crystal & case & functional & remark & Bader charge on the reacting Si in the TS [e] & Bader charge on the reacting O in the TS [e] & Bader charge on the reacting F in the TS [e] & Bader charge on the reacting H in the TS [e] \\
\hline
(101) surface of α-cristobalite SiO₂ with 4.9 chlorine atoms per square nanometer & etch step (*O)SiCl3 + HF(g) → *OH + SiCl3F(g) (HF breaking the last Si-O back bond; once the site has reacted with 2 HCl), 1.63 nm² cell & r²SCAN+rVV10 & charges from the smooth valence density & 3.03 & -1.57 & -0.86 & 0.69 \\